Simulation summary

Formula & Space group & Case & Theory & Remark & Result \\
\hline
breaking of the Si-C bond by H2O attack on Si(OH)3-CH3 (a molecular model of low-k organosilicate) in aqueous media & - & 1 further explicit water, in pure water, direct path with no adduct & DLPNO-CCSD(T)/CBS//B3LYP-D4 plus ωB97M-V/SMD solvation & this method missed its lab check & Gibbs energy of the reactant complex relative to the separated reactants (25 °C) 15.1 kJ/mol; Gibbs energy of the transition state relative to the separated reactants (Si-O forms, Si-C breaks and H transfer, 25 °C) 215.6 kJ/mol; Gibbs energy of the product complex relative to the separated reactants (25 °C) -73.0 kJ/mol \\
amorphous In-Ga-O with In:Ga = 1:5 & - & O atom (bonded to 1 In and 2 Ga; 2.89 Å from the defect) at an O vacancy (charge 0; the missing O was bonded to 1 In and 2 Ga; nearest metals Ga at 1.4 Å, In at 2.0 Å, Ga at 2.7 Å, Ga at 2.9 Å and Ga at 3.3 Å) & LAK on r2SCAN geometries & such values missed their lab check; a learned potential made the glass & quadrupole coupling C_Q of ¹⁷O 4.62 MHz \\
amorphous InGaZnO_x (In/Ga/Zn molar ratio 1/2/1) & - & O atom (bonded to 1 In and 2 Ga at 1.83 to 2.17 Å) (the higher in coupling of 2 such), defect-free, quenched sample 5 & r²SCAN & such values missed their lab check; a learned potential made the glass & quadrupole coupling C_Q of ¹⁷O 5.55 MHz; field-gradient asymmetry η 0.54 \\
bare (100)-oriented copper surface & - & ordered monolayer of the thiol C6H5F9S (R-SH → RS* + ½ H2, R = 1H,1H,2H,2H-perfluorohexyl), 2.25 molecules per nm², 1 per cell & optB88-vdW on rev-vdW-DF2 geometries & this kind of calculation missed its lab check; without the metal adatoms that real thiolates bind; such changes were mostly too negative; noisy by about 0.05 eV & change in work function on coating -0.60 eV \\
h-boron nitride & P6_3/mmc, no. 194 & B-site Be adjacent to a B monovacancy, at the measured lattice, charge -1, spin 1/2, about C1 symmetry & PBEsol on HSE06 geometries & - & net spin on all the B atoms 0.05 electrons; net spin on all the Be atoms 0.00 electrons; net spin on all the N atoms 0.95 electrons \\
Ru(0001)-p(2×2)-O (θ = 1/4, hcp sites) & - & Ru atom (in C6H8Ru; bonded to 4 C, and to O and 3 Ru of the surface) of reacted (benzene)(1,3-cyclohexadiene)ruthenium (split into C6H8Ru (on O and Ru) and C6H6 (with no bond to the surface)), coverage 0.99 per nm² & RPBE ΔSCF on r2SCAN+rVV10 geometries & its lab check passed, but had no case like this; other products may be lower; less sure for a transition metal in a compound & core-level Ru 3d5/2 binding energy (from the Fermi level, calibrated to one measured line) 279.65 eV; core-level Ru 3d5/2 binding-energy shift (relative to the substrate's own line) -0.34 eV \\
F/NH-terminated β-Si3N4(0001) (6.0 F/nm², 6.0 NH/nm²) & - & ligand transfer F* + AlCl(CH3)2 → Cl* + AlF(CH3)2, which hands Cl to a top Si atom (originally bonded to 3 N and 1 F), 1.50 nm² cell & transition-state theory on RPBE//r2SCAN+rVV10 & r2SCAN+rVV10 missed its lab check on barriers; a higher saddle may lie on the way & log10 of the rate of crossing the barrier in s⁻¹ (from the gas at 1 Torr, per free site, 150 °C) -21.0; log10 of the rate of crossing the barrier in s⁻¹ (from the gas at 1 Torr, per free site, 250 °C) -17.1; log10 of the rate of crossing the barrier in s⁻¹ (from the gas at 1 Torr, per free site, 350 °C) -14.4 \\
β-Ga2O3 & C2/m & Be on Ga's site next to Fe on Ga's site, charge 0, at a 6-fold site of Ga and a 4-fold site of Ga, C1 symmetry & PBEsol at r2SCAN's lattice & - & mean distance from Be to 3 O neighbours (for the defect's Be) 1.601 Å \\